{"formula": "a-InGaZnO₄", "case": "Zn atom (bonded to 4 O; 3.39 Å from the defect) at interstitial H (charge -1; as a hydroxyl; nearest metals Ga at 2.7 Å, In at 2.8 Å, In at 2.8 Å, Zn at 2.9 Å and In at 2.9 Å)", "xc": "r2SCAN", "remark": "not checked against measurements; a learned potential made the glass; it may ionize in a larger cell; metals trap two of the electrons, and in HSE06 such forms are almost never as stable as charge +1; without the cell's charged background, about 0.2 eV higher per unit of positive charge; with the core hole its sign may differ", "Zn 1s XPS binding energy shift (initial-state approximation) referenced to the mean of all Zn sites in the defect-free film [eV]": -0.39, "Zn 1s BE shift (initial state only, same atom, defective minus pristine) [eV]": -0.43}